G-phase Nb6Co16Ge7: theory against experiment

Lattice constant a. Calculations give 11.38 Å with PBE. Experiment gives 11.495 Å (Mg6Cu16Si7 type) and 11.476 Å (G phase, Mg6Mn23 type).